[PBE0-D3(BJ)//ωB97X-D3(BJ)] abstraction reaction ZrF4 + H → ZrF3 + HF in the gas phase (remark: the same calculation in ωB97M-V missed its lab check on activation energies; the saddle lies below the separated products): activation enthalpy at 298 K (from separated reactants, doublet path) = 81.9 kJ/mol
[r2SCAN-D4//ωB97X-D3(BJ)] protonolysis reaction Rh(CH2CHCH2)3 + (CH3)2NNH2 → Rh(CH3N(CH3)NH)(CH2CHCH2)2 + CH3CHCH2 in the gas phase (remark: the same calculation in ωB97M-V missed its lab check on activation energies): activation enthalpy at 298 K (from separated reactants, singlet path) = 46.1 kJ/mol